Simulation summary

C₅H₈N₄O₄ (space group Cc), pressure: 2 GPa; DFT (LDA); theoretical band gap 3.05 eV
Ag5Au3 (space group P2/m); MACE-MPA-0 (machine-learned potential); bulk modulus 96 GPa